dissociation of SiCl₃N(C(CH₃)(NCH₃))(CH₃)* into SiCl₂N(C(CH₃)(NCH₃))(CH₃)* and Cl* on Ru/Si-terminated RuSi(110) (CsCl structure) by r2SCAN+rVV10//rev-vdW-DF2 (remark: the same calculation in rev-vdW-DF2 missed its lab check; an adsorbed state has a lower form, perhaps behind a barrier; a lower, chelated state may have been missed) → activation barrier relative to the adsorbed reactant 0.81 eV
an extra Ta atom in amorphous Ta4N, relaxed from the largest voids, mean over sites by RPBE on r2SCAN geometries (remark: the same calculation in r2SCAN missed its lab check; a learned potential made the glass; other atoms move most in some hops; single hops understate the barrier to diffusion) → E_m of the easiest single hop 2.21 eV, dissolution energy at the saddle point of the lowest-barrier hop, relative to bulk Ta 2.44 eV
the reaction CHC(O)CHC(C)O* + O* → CC(O)CHC(C)O* + OH* on Mo(111) by rev-vdW-DF2 (remark: not checked against measurements) → reaction energy relative to isolated adsorbed species, without coadsorbate interactions 0.72 eV
amorphous Si₃N₄ film surface with NH₂ and NH site densities of 4.3 and 4.3 nm⁻², respectively, reaction N-H* + Mo(C6H6)2 → N-Mo(C6H6)(C6H6·H)*, 1.16 nm² cell, gas at 10 Pa by transition-state theory on rev-vdW-DF2//r2SCAN+rVV10 (remark: this method missed its lab check on sticking probabilities; a lower path may exist; a structure isn't fully relaxed; an approximate top, which may be no true saddle; its edge-sharing tetrahedra may be unusually reactive; one patch of a glass that a learned potential made; the product can fall back, so it assumes a further step that takes 1 s; the slab has a lower form) → log10 of the net rate per site in s⁻¹ at 150 °C, ignoring competing reactions -18.9, log10 of the net rate per site in s⁻¹ at 250 °C, ignoring competing reactions -18.0, log10 of the net rate per site in s⁻¹ at 350 °C, ignoring competing reactions -17.3, log10 of the net rate per site in s⁻¹ at 450 °C, ignoring competing reactions -16.8
clean Cr₂O₃(01-12) surface, reaction Cr* + HCOOH(g) → Cr(HCOO)* + H* (on O) at a top Cr atom (originally bonded to 5 O), 1.32 nm² cell by rev-vdW-DF2//r2SCAN+rVV10 (remark: not checked against measurements) → reaction energy for uptake of the ligand -2.19 eV
theta-TaN [P-6m2], In on Ta's site next to a vacancy of Ta, in the lowest form on its migration path by RPBE (remark: a rival form or path lies close; not checked against measurements) → defect relaxation volume 1.1 Å^3
gaseous Co(tmeda), name: (tetramethylethylenediamine)cobalt by B2GP-PLYP-D3(BJ)//ωB97X-D3(BJ) (remark: the doublet is spin-contaminated, so the true gap may differ much; a ground state's spin is unsure; an electronic state is unsure) → doublet–quartet electronic energy gap (E_D − E_Q) -0.25 eV
solution-phase oxidation by HO₂⁻ of the Ge–Si linkage in GeH₃–SiH₃ (a cluster mimicking SiGe, with water as solvent), 3 further explicit waters, etchant at 1 mol/L, multistep oxidation by PBE0-D3(BJ)/SMD//B3LYP-D4 (remark: this method missed its lab check) → complexation free energy at 25 °C (reactant complex minus separated reactants) 30.1 kJ/mol, Gibbs free energy change at 25 °C from the separated reactants to transition state 1 (Si-O bond-forming step) 32.9 kJ/mol, free energy of the intermediate before bond cleavage with respect to the isolated reactants at 25 °C 17.9 kJ/mol, Gibbs energy of the second transition state relative to the separated reactants (Ge-O forms, Ge-Si breaks, O-O breaks and H transfer, 25 °C) 40.8 kJ/mol, Gibbs free energy change from the separated reactants to the product complex at 25 °C -406.5 kJ/mol